{"formula": "indium(II) telluride (InTe)", "case": "two-dimensional crystal", "xc": "r²SCAN", "calculated E_g^dir [eV]": 1.921}
{"formula": "Hf₂O₈TiZr", "sg": "R3m, #160", "case": "at p = 8 GPa", "xc": "r²SCAN", "effective mass of electrons [m₀]": 2.56}
{"formula": "CoNbYZn", "sg": "Amm2, #38", "xc": "PBE", "DOS near E_F (about ±0.2 eV) [states/eV per atom]": 0.814, "avg. Fermi velocity v_F [10⁵ m/s]": 2.643}
{"formula": "technetium(VI) oxide (TcO₃)", "sg": "Pm3̄m, #221", "xc": "PBE", "remark": "doubtful", "V/N [A^3/atom]": 13.3}
{"formula": "AsAu₂O₈P", "sg": "C2, #5", "xc": "PBEsol+D3(BJ)", "hole effective mass (harmonic mean over directions) [m₀]": 2.533}
{"formula": "ordered Sn₀.₅Si₀.₅O₂", "sg": "P4̄2₁m, #113", "case": "ε_biax = -0.75% in the (001) plane", "xc": "PBE", "V/N [A^3/atom]": 10.1}
{"formula": "Cd2AsBr", "sg": "P3m1", "xc": "PBE+D3(BJ)", "E_f [eV per atom]": -0.21}
{"formula": "ordered Si₁.₂₅Ge₁.₇₅P₄", "sg": "P1, #1", "xc": "PET-OMAD-S (machine-learned potential)", "bulk modulus [GPa]": 50}
{"formula": "Ge₂MgO₆Zn", "sg": "R3, #146", "case": "[0001] axis strained uniaxially by +0.8%", "xc": "PBEsol", "mean transverse normal strain [%]": -0.137}
{"formula": "AlAs", "sg": "P63/mmc", "xc": "PBEsol", "DOS near E_F (about ±0.2 eV) [states/eV per atom]": 0.258, "avg. Fermi velocity v_F [10⁵ m/s]": 4.603}
{"formula": "AlGa₂InO₆", "sg": "R3, #146", "case": "ε_biax = +1.2% in the (0001) plane", "xc": "PBE", "effective mass of electrons [m₀]": 0.24}
{"formula": "CrFeLaO₄", "sg": "R3m, #160", "xc": "PBE", "mass density [g/cc]": 5.298, "average nearest-neighbour interatomic distance [Å]": 2.027, "a [Å]": 3.693, "lattice parameter c [Å]": 24.73, "mean distance between the lanthanum site and the 6 closest atoms [Å]": 2.398}